Simulation summary

cubic rocksalt (B1) GaN with strontium and tin substituting 4.17% and 4.17% of the cations, respectively, 0 GPa, Ga44Sr2Sn2N48 quasirandom supercell, single configuration by r2SCAN+rVV10 → cell volume normalized per cation site 19.64 Å³
polar o-ZrO2 with 6.25% of the cations replaced by Nd and 1.56% of the O sites left vacant as compensation, (111) film, -2% biaxial strain, one Zr30Nd2O63 SQS by r2SCAN+rVV10 → cell volume normalized per cation site 33.89 Å³, d_polar, anion average, referenced to fluorite sites 0.268 Å, σin-plane, mean (+ tensile, − compressive) -6.8 GPa
polar o-Hf0.5Zr0.5O2 with 12.5% of the cations replaced by Cr and 3.12% of the O sites left vacant as compensation, fully relaxed, one Hf14Zr14Cr4O62 SQS, uniform shift-across (SA) switching path through Pbcm, O passing through the cation planes by r2SCAN+rVV10 → cell volume per cation at the saddle point 32.02 Å³, computed band gap Eg (at the transition state) 1.82 eV
polar o-ZrO2 with 3.12% of the cations replaced by Be and 1.56% of the O sites left vacant as compensation, biaxially strained (-2%) (111) film, single Zr31BeO63 SQS, coherent polarization reversal, O-crossing path through Pbcm (cation planes traversed) by r2SCAN+rVV10 → cell volume per cation at the saddle point 32.50 Å³, computed band gap Eg (at the transition state) 3.56 eV
polar o-ZrO2 with 6.25% of the cations replaced by Ba and 3.12% of the O sites left vacant as compensation, (111) film biaxially strained by -2%, one Zr30Ba2O62 SQS, P reversal in 32 f.u., lowest path found, path unconstrained by r2SCAN+rVV10 → cell volume per cation at the saddle point 33.80 Å³, computed band gap Eg (at the transition state) 4.00 eV
B-Gd co-doped wurtzite AlN with 12.5% B and 12.5% Gd on the cation sites, zero stress, single Al36B6Gd6N48 SQS, lowest-energy unconstrained switching path found, 48 f.u. reversed by r2SCAN+rVV10 (remark: 4f levels left out) → cell volume per cation at the saddle point 22.02 Å³, c/a ratio in the transition-state geometry 1.576, computed band gap Eg (at the transition state) 2.84 eV
antipolar orthorhombic (Pbca) HfO2 with Mg on 6.25% of the cation sites and compensating vacancies on 3.12% of the O sites, clamped to the polar phase's (001) plane at -2% biaxial strain, in its own lowest orientation, one quasi-random Hf30Mg2O62 cell by r2SCAN+rVV10 → cell volume normalized per cation site 32.69 Å³, σin-plane, mean (+ tensile, − compressive) -0.9 GPa
Li-Si co-doped wurtzite GaN with 4.17% Li and 8.33% Si on the cation sites, zero stress, single Ga42Si4Li2N48 SQS, lowest-energy unconstrained switching path found, 48 f.u. reversed by r2SCAN+rVV10 → cell volume per cation at the saddle point 22.68 Å³, c/a ratio in the transition-state geometry 1.642, computed band gap Eg (at the transition state) 1.97 eV
Al0.75Sc0.25N in the zinc blende structure with beryllium occupying 8.33% of the cation sites and oxygen 8.33% of the anion sites, 0 GPa, Al32Sc12Be4N44O4 quasirandom supercell, single configuration by r2SCAN+rVV10 → cell volume normalized per cation site 22.18 Å³
wurtzite GaN with 4.17% Fe on the cation sublattice, 0 GPa, Ga46Fe2N48 quasirandom supercell, single configuration by r2SCAN+rVV10 → cell volume normalized per cation site 22.65 Å³, unit-cell c/a ratio 1.628, average internal parameter u 0.3767, net spin magnetization per simulation cell (FM initial moments) 10 μ_B
gallium-doped wurtzite ZnO (12.5% of the cation sites) with 6.25% compensating cation vacancies, stress-free, single Zn39Ga6O48 special quasirandom structure, collective polarization reversal through the hexagonal-BN-like intermediate by r2SCAN+rVV10 → cell volume per cation at the saddle point 22.14 Å³, c/a ratio in the transition-state geometry 1.306, computed band gap Eg (at the transition state) 1.50 eV
rock salt AlN with Li on 2.08% of the cation sites and Si on 4.17% of the cation sites, stress-free, one quasi-random Al45Si2LiN48 cell by r2SCAN+rVV10 → cell volume normalized per cation site 16.36 Å³
wurtzite ZnO with 8.33% Na on the cation sublattice compensated by V_O on 4.17% of O sites, stress-free, single Zn44Na4O46 special quasirandom structure, collective polarization reversal through the hexagonal-BN-like intermediate by r2SCAN+rVV10 → cell volume per cation at the saddle point 22.81 Å³, c/a ratio in the transition-state geometry 1.288, computed band gap Eg (at the transition state) 1.00 eV
polar o-ZrO2 with 6.25% of the cations replaced by Na and 4.69% of the O sites left vacant as compensation, 0 GPa, Zr30Na2O61 quasirandom supercell, single configuration by r2SCAN+rVV10 → cell volume normalized per cation site 34.12 Å³, d_polar, anion average, referenced to fluorite sites 0.251 Å
Ca-Zr co-doped wurtzite AlN with 16.7% Ca and 16.7% Zr on the cation sites, (0001) film biaxially strained by 0%, one Al32Ca8Zr8N48 SQS, P reversal in 48 f.u., lowest path found, path unconstrained by r2SCAN+rVV10 → cell volume per cation at the saddle point 24.94 Å³, c/a ratio in the transition-state geometry 1.594, computed band gap Eg (at the transition state) 2.27 eV
zinc blende Al0.75Sc0.25N with Mg on 8.33% of the cation sites and Si on 8.33% of the cation sites, stress-free, one quasi-random Al28Sc12Si4Mg4N48 cell by r2SCAN+rVV10 → cell volume normalized per cation site 22.76 Å³
wurtzite GaN with 16.7% Sb on the cation sublattice, zero stress, single Ga40Sb8N48 SQS, lowest-energy unconstrained switching path found, 48 f.u. reversed by r2SCAN+rVV10 (remark: the saddle is unconfirmed) → cell volume per cation at the saddle point 24.71 Å³, c/a ratio in the transition-state geometry 1.638, computed band gap Eg (at the transition state) 0.39 eV